Simulation summary

With transition-state theory on r2SCAN-D4//PBE0-D3(BJ), we obtain for the gas-phase reaction TiEt(OMe)3 → TiH(OMe)3 + C2H4 (remark: not checked against measurements) a decadic logarithm of k∞ in s⁻¹ at a temperature of 200 °C of -4.2, a decadic logarithm of k∞ in s⁻¹ at a temperature of 300 °C of -1.2 and a decadic logarithm of k∞ in s⁻¹ at a temperature of 400 °C of 0.9.
With transition-state theory on ωB97M(2)//PBE0-D3(BJ), we obtain for the gas-phase reaction ZnCl(NEt2) → ZnHCl + EtN=CHMe (remark: not checked against measurements) a decadic logarithm of k∞ in s⁻¹ at a temperature of 200 °C of -6.6, a decadic logarithm of k∞ in s⁻¹ at a temperature of 300 °C of -3.1 and a decadic logarithm of k∞ in s⁻¹ at a temperature of 400 °C of -0.5.
Calculations on the gas-phase reaction ZnCl(NHiPr) → ZnCl(NH2) + propene with transition-state theory on ωB97M-V//PBE0-D3(BJ) (remark: not checked against measurements) yield a decadic logarithm of k∞ in s⁻¹ at a temperature of 200 °C of -17.7, a decadic logarithm of k∞ in s⁻¹ at a temperature of 300 °C of -12.3 and a decadic logarithm of k∞ in s⁻¹ at a temperature of 400 °C of -8.5.
With transition-state theory on ωB97M-V//PBE0-D3(BJ), we obtain for the gas-phase reaction PH2(OtBu) → PH + tBuOH (remark: not checked against measurements; the products need a change of spin) a decadic logarithm of k∞ in s⁻¹ at a temperature of 200 °C of -15.2, a decadic logarithm of k∞ in s⁻¹ at a temperature of 300 °C of -10.1 and a decadic logarithm of k∞ in s⁻¹ at a temperature of 400 °C of -6.5.
Calculations on the gas-phase reaction La(nPr)3 → LaH(nPr)2 + propene with transition-state theory on CCSD(T)//PBE0-D3(BJ) (remark: not checked against measurements; the saddle lies below the separated products) yield a decadic logarithm of k∞ in s⁻¹ at a temperature of 200 °C of 5.1, a decadic logarithm of k∞ in s⁻¹ at a temperature of 300 °C of 6.6 and a decadic logarithm of k∞ in s⁻¹ at a temperature of 400 °C of 7.7.
With transition-state theory on r2SCAN-D4//PBE0-D3(BJ), we obtain for the gas-phase reaction SiEt(NMe2)3 → SiH(NMe2)3 + C2H4 (remark: not checked against measurements) a decadic logarithm of k∞ in s⁻¹ at a temperature of 200 °C of -26.1, a decadic logarithm of k∞ in s⁻¹ at a temperature of 300 °C of -19.4 and a decadic logarithm of k∞ in s⁻¹ at a temperature of 400 °C of -14.7.
Calculations on the gas-phase reaction AsH2(OEt) → AsH3 + MeCHO with transition-state theory on ωB97M(2)//PBE0-D3(BJ) (remark: not checked against measurements) yield a decadic logarithm of k∞ in s⁻¹ at a temperature of 200 °C of -18.8, a decadic logarithm of k∞ in s⁻¹ at a temperature of 300 °C of -13.1 and a decadic logarithm of k∞ in s⁻¹ at a temperature of 400 °C of -9.2.
Calculations on the gas-phase reaction GeH3(nPr) → GeH2 + C3H8 with transition-state theory on r2SCAN-D4//PBE0-D3(BJ) (remark: not checked against measurements) yield a decadic logarithm of k∞ in s⁻¹ at a temperature of 200 °C of -11.5, a decadic logarithm of k∞ in s⁻¹ at a temperature of 300 °C of -7.1 and a decadic logarithm of k∞ in s⁻¹ at a temperature of 400 °C of -4.0.
With transition-state theory on r2SCAN-D4//PBE0-D3(BJ), we obtain for the gas-phase reaction Cu(NEt2) → Cu(NHEt) + C2H4 (remark: not checked against measurements; the program warned about an electronic state) a decadic logarithm of k∞ in s⁻¹ at a temperature of 200 °C of -9.1, a decadic logarithm of k∞ in s⁻¹ at a temperature of 300 °C of -5.1 and a decadic logarithm of k∞ in s⁻¹ at a temperature of 400 °C of -2.3.
With transition-state theory on PBE0-D3(BJ), we obtain for the gas-phase reaction SnCl3(OEt) → SnHCl3 + MeCHO (remark: not checked against measurements) a decadic logarithm of k∞ in s⁻¹ at a temperature of 200 °C of -8.8, a decadic logarithm of k∞ in s⁻¹ at a temperature of 300 °C of -4.9 and a decadic logarithm of k∞ in s⁻¹ at a temperature of 400 °C of -2.2.
Calculations on the gas-phase reaction Te(OtBu)2 → Te(OH)(OtBu) + Me2C=CH2 with transition-state theory on PBE0-D3(BJ) (remark: not checked against measurements) yield a decadic logarithm of k∞ in s⁻¹ at a temperature of 200 °C of -9.0, a decadic logarithm of k∞ in s⁻¹ at a temperature of 300 °C of -4.9 and a decadic logarithm of k∞ in s⁻¹ at a temperature of 400 °C of -2.0.
With transition-state theory on PBE0-D3(BJ), we obtain for the gas-phase reaction As(NEt2)3 → As(NHEt)(NEt2)2 + C2H4 (remark: not checked against measurements) a decadic logarithm of k∞ in s⁻¹ at a temperature of 200 °C of -15.3, a decadic logarithm of k∞ in s⁻¹ at a temperature of 300 °C of -10.3 and a decadic logarithm of k∞ in s⁻¹ at a temperature of 400 °C of -6.7.